{"formula": "48.4SnO2-13.7In2O3-27.3ZnO-10.6Al2O3 glass (mol%)", "xc": "r²SCAN", "remark": "a learned potential made the glass", "ε(0)": 13.2}
{"formula": "Y0.86Zr0.14O0.974N0.398 glass", "xc": "r²SCAN", "remark": "a learned potential made the glass", "ε(0)": 22.8}
{"formula": "Si0.53Mg0.47O0.568N0.641 glass", "xc": "r²SCAN", "remark": "a learned potential made the glass", "ε(0)": 9.74}
{"formula": "Hf0.87Si0.13O1.195N0.537 glass", "xc": "r²SCAN", "remark": "a learned potential made the glass", "ε(0)": 21.6}
{"formula": "a-SiCaON (29 at.% Si, 11.3 at.% Ca, 40.6 at.% O and 19.1 at.% N)", "xc": "r²SCAN", "remark": "a learned potential made the glass", "ε(0)": 8.06}
{"formula": "29.9Al2O3-39HfO2-31.2SiO2 glass (mol%)", "xc": "r²SCAN", "remark": "a learned potential made the glass", "ε(0)": 9.83}
{"formula": "amorphous Sn56Zn26Ga11In7 oxide", "xc": "r²SCAN", "remark": "a learned potential made the glass", "ε(0)": 14.0}
{"formula": "amorphous Ta82Zn18 oxide", "xc": "r²SCAN", "remark": "a learned potential made the glass", "ε(0)": 18.0}